BaHf(PO4)2 [#12] | r²SCAN | net magnetization 0.00 Bohr magnetons per atom
LiPt6Sb [#225] | r²SCAN | net magnetization 0.00 Bohr magnetons per atom